Calculated properties

wurtzite carborundum, +2.25% [11-20]/[1-100] shear strain by r2SCAN → static k value 10 [measured: unstrained SiC (α, P63mc): static permittivity 9.8]